Computed values

amorphous SiO2 surface bearing 4.1 OH groups per nm², reaction O-H* + Cu(hfac)2 → O-Cu(hfac)* + Hhfac (Cu(hfac)2 = bis(hexafluoroacetylacetonato)copper) at a full inhibitor layer of (dimethylamino)trimethylsilane (bound by SiMe3(NMe2) + H* → SiC3H9* + C2H7N; 2.8 per nm²), less one molecule per cell,, 1.45 nm² cell, gas at 10 Pa | transition-state theory on HSE06-D3(BJ)//r2SCAN+rVV10 (remark: not checked against measurements; an unconfirmed saddle; one patch of a glass that a learned potential made; the slab has a lower form; with estimated vibrations) | Arrhenius activation energy E_a with the adsorbed state as initial state, T = 250 °C 1.29 eV | lg(k/s⁻¹) for the reaction starting from the adsorbed state, 250 °C -0.2 | log10 of the backward rate constant (s⁻¹) at 250 °C 11.3 | base-10 logarithm of the reactive sticking coefficient, 250 °C -11.2
(0001) surface of wurtzite CoO bearing 5.7 bridging OH groups per square nanometre, representing cobalt native oxide, reaction O-H* + Ru(tmm)(CO)3 → O-Ru(CO)3(tmm·H)* (Ru(tmm)(CO)3 = tricarbonyl(trimethylenemethane)ruthenium) at a full inhibitor layer of butanethiol (bound by BuSH + OH* → C4H9S* + H2O; 5.7 per nm²), less one molecule per cell,, 1.40 nm² cell, gas at 10 Pa | transition-state theory on HSE06-D3(BJ)//r2SCAN+rVV10 (remark: not checked against measurements; a higher saddle may lie on the way; from a constrained structure, not a true saddle; with estimated vibrations) | Arrhenius activation energy E_a with the adsorbed state as initial state, T = 250 °C 3.25 eV | lg(k/s⁻¹) for the reaction starting from the adsorbed state, 250 °C -18.4 | base-10 logarithm of the reactive sticking coefficient, 250 °C -32.6